Calculated properties

compound  symmetry  theory  remark  result
iron palladium nickel silicide (Fe2Pd5Ni2Si)  P4/mmm, no. 123  DFT-PBEsol  doubtful  density of states within about 0.2 eV of the Fermi energy 1.085 states/eV per atom; spin polarization near the Fermi level -68.66 %; maximum site-projected spin moment 2.983 μB
lithium cadmium germanide (Li2CdGe)  Fm-3m, no. 225  DFT-r2SCAN  -  bulk modulus B_0 43 GPa